First-principles data

compound & system & method & remark & result \\
\hline
Cl at an interstitial site in amorphous In-Ga-Zn oxide (In:Ga:Zn = 3:2:1 at. ratio) & at a site where it rests at charge -1 as a chloride ion, with Cl bonded to In at 2.48 Å, In at 2.60 Å, In at 2.77 Å, Fermi level at the conduction band minimum, against ½Cl2 & HSE06 (relaxed in HSE06) & a learned potential made the glass; not checked against measurements; one site in one model & E_form, charge state -1 -0.54 eV \\
clean 2×1-reconstructed Si(001) surface & band of the symmetric Sn-H stretch of SnH3 bonded to Ge (one mode per cell) at the reacting site after the step SnH4(g) → SnH3* + H* (at neighbouring atoms of two dimers in one row (bare Ge and bare Ge)), 2.4 nm² cell & DFT-PBEsol & not checked against measurements; the product may have lower forms; rough, from few k-points & in-plane IR intensity per cell (x + y) 79 km/mol \\
the reaction Si3H8* → SiH3SiHSiH3* + H* on Si-terminated Mo3Si(110) precovered with 17.0 O per nm² & 1.35 nm² cell & RPBE//rev-vdW-DF2 & the surface itself rearranges; the layer rearranges into a lower form than its reference; an adsorbed state may be short-lived; it may split as it lands; the layer has a lower arrangement that the search missed; the saddle has no imaginary mode on a rigid slab; counts from the reactant's rearranged layer; the top may be too high, as its layer is in a higher form than the reactant's; the search may have missed a lower arrangement of the layer; may include a further rebuilding of the surface; the reactant is unbound in this method, so this means little & intrinsic activation energy of the surface step, from the adsorbed reactant 1.88 eV \\
clean (-111) facet of m-HfO2 & band of the antisymmetric Mo-Cl stretch of Cl bonded to Hf and Mo (mixed with the skeletal bend at Mo bonded to four Cl and two O; one mode per cell) at the reacting site after the step MoCl5 → MoCl4* + Cl*, 1.3 nm² cell & DFT-PBEsol & not checked against measurements; the product may have lower forms; less sure, as it couples to atoms that were held & infrared intensity per cell for polarization perpendicular to the surface 0.2 km/mol \\
aqueous cleavage of the Si-C bond of SiH-CH2 at a corner of the cage Si4(CH2)6, whose other corners bear H (a cluster model of SiC) by water & 3 further explicit waters, in pure water, associative path & ωB97M-V/SMD//B3LYP-D4 & this method missed its lab check; in ωB97M-V/SMD it lies below a neighboring minimum, so is no barrier from that side & ΔG_TS1 vs. isolated reactants (Si–O bond making plus 2 H transfers, T = 25 °C) 185.9 kJ/mol \\
clean Ir(111) surface & band of the rock of CH3 bonded to Si (mixed with the antisymmetric Si-C stretch of CH3 bonded to Si; the 2nd highest in wavenumber of 3 such; 2 modes per cell) at the reacting site after the step SiHMe3 → SiMe3* + H*, 1.0 nm² cell & rev-vdW-DF2 & such values missed their lab check in r2SCAN+rVV10; the product may have lower forms & intensity-weighted mean harmonic frequency 714 cm⁻¹ \\
five-coordinate site of ScF3(100) & top Sc atom (originally bonded to 5 F) carrying 2 dmae (the surface has 2 F fewer; dmae = 2-dimethylaminoethoxide), 1.62 nm² cell & r2SCAN+rVV10 & a state may be metastable; includes a rearrangement of the surface & Bader charge of the Sc atom 2.23 e; combined Bader charge of the ligands -1.15 e; outward displacement Δz of the scandium atom 0.00 Å; bond length from the Sc atom to its nearest bonded surface atom 2.00 Å; remaining back-bond count of the Sc atom to the surface 4 \\
ZnO & P substituting for O (P_{O}) & hybrid DFT (HSE06) & a further charge may be stable; not checked against measurements & highest thermodynamically stable charge state 5 e; lowest charge state that is stable -1 e \\
Al(CH3)Cl* dissociating to Al(CH3)* + Cl* on Al/Cu-terminated η2-CuAl(001) (b < c < a) & - & rev-vdW-DF2 & - & Al–Cl distance in the transition state, breaking bond 3.13 Å; modulus of the imaginary harmonic frequency of the transition structure on a rigid slab 64 cm⁻¹; ZPE correction to the forward barrier -0.02 eV \\
cubic TaC & Ta-vacancy-assisted migration of Ta-site Ni, path: the lowest for long-range travel & RPBE & not checked against measurements & activation barrier for hopping 3.60 eV \\
interstitial H in amorphous In-Sn-Zn oxide (In:Sn:Zn = 4:1:1) & - & HSE06 (relaxed in HSE06) & a learned potential made the glass; not checked against measurements; some of its traps are shallow in r2SCAN, and may ionise in a larger cell & standard deviation across sites of the energy of a hydroxyl next to two trapped electrons relative to the hydride in charge state -1 0.54 eV \\
aqueous cleavage of the Si-H bond of Si-H on the dimer of a nine-atom cage cut from Si(100) and capped with H (a cluster model of silicon) by water (helped by NH3) & 3 further explicit waters, etchant at 1 mol/L, associative path & ωB97M-V/C-PCM//B3LYP-D4 & this method missed its lab check; the change with temperature is unreliable & log₁₀(k_TST/s⁻¹) per bond (80 °C, [etchant] = 1 M) -5.0 \\
the aqueous cleavage of the Si-Cl bond of SiH3-Cl by HF & 3 further explicit waters, etchant at 1 mol/L, associative path & ωB97M-V/SMD//B3LYP-D4 & this method missed its lab check; no saddle was found, so a constrained structure stands in for it & electronic energy ΔE of the second TS (rupture of the Si–Cl bond) measured from the separated reactants -30.9 kJ/mol \\
amorphous In-Zn-O with In:Zn = 1:5 & O atom (neighbours Zn at 1.95 Å (which has 4 O), Zn at 2.01 Å (4 O), Zn at 2.01 Å (4 O), In at 2.19 Å (5 O)), defect-free, quenched sample 2, 1 eV broadening, energy scale calibrated to ZnO's measured peak & r2SCAN with half a core hole & not checked against measurements; a learned potential made the glass & X-ray absorption cross-section σ at O K-edge peak 1 of 4 0.94 Mb; oxygen K-edge photoabsorption cross section at peak 2 of 4 1.14 Mb; oxygen K-edge X-ray absorption cross section at peak 3 of 4 0.64 Mb; σ_peak (O K-edge, peak 4 of 4) 0.51 Mb \\
Zn2SnO4 (P4122) with 6.25% In substitution for Zn (1.5×10²¹ cm⁻³) & periodic array of neutral dopants, site beside 6 O, at the undoped r2SCAN lattice, site symmetry 2, no spin-orbit coupling & HSE06 on r2SCAN geometries & this method missed its lab check; another form is close in energy, and other methods may prefer it & Fermi level relative to the valence band maximum 4.457 eV; energy upshift ΔE of the fundamental absorption edge 1.230 eV; m*e,opt 0.440 m₀; unscreened plasma energy ħω_p 2.20 eV \\
Zn_4 cluster on graphene & unreacted with the surface & DFT-PBEsol & the same calculation in r2SCAN+rVV10 missed its lab check & energy of the heaped or upright form relative to the flat-lying form -0.68 eV \\